Ta1 W2 in No. 164 was studied in PBEsol, Reuss's bound at 300 K, where its bulk modulus in the Reuss approximation at room temperature calculated with the PBEsol functional equals 278 GPa. Br6 Rb2 Zr1 in No. 225 was studied in r2SCAN+rVV10, where its larger of the average electron and hole effective masses equals 1.81 mₑ and its ⟨m*⟩(heavier carrier)/⟨m*⟩(lighter carrier) equals 1.23. Within r2SCAN+rVV10, Br9 Cs3 Nb2 in No. 194 is found to have a D_calc of 4.67 g/cm³, a decomposition energy (negative if stable) of -21 meV/atom and an E_coh of 3.65 eV per atom. Within r2SCAN+rVV10, As3 Cd4 K1 in No. 166 is found to have a total magnetic moment per atom of 0.0 Bohr magnetons per atom. Within r2SCAN, cubic perovskite barium metaplumbate is found to have a total magnetic moment per atom of 0.0 Bohr magnetons per atom. Within PBEsol, fully quasi-harmonic, As1 Ca1 Pd1 in No. 187 is found to have a direction-averaged CLTE (PBEsol, full QHA, T = 300 K) of 12.8 ppm/K. Within r2SCAN+rVV10, ordered Ba0.5Sr0.5PtP in No. 164 (wavelength: 544, thickness: 10) is found to have a smallest eigenvalue of the plasma frequency tensor of 1.12 eV, an optical transmission window width above the lowest-energy plasmon of 0.00 eV, a reflectance at 544 nm of 49 %, a plasmonic quality factor −ε_1/ε_2 at 544 nm of 0.20, a perceptual lightness L* of 76 and a redness (a*) of 2. Within r2SCAN, Au5 Cu1 in No. 189 is found to have a formation energy per atom of 0.0 eV per atom.